[r2SCAN meta-GGA] low-density a-InGaZnO4 model with ρ = 4.75 g·cm⁻³, Ga atom (bonded to 4 O at 1.82 to 1.87 Å), defect-free, quenched sample 2 (remark: such values missed their lab check; a learned potential made the glass): NQCC C_Q for Ga-71 = 23.6 MHz, EFG asymmetry parameter η = 0.43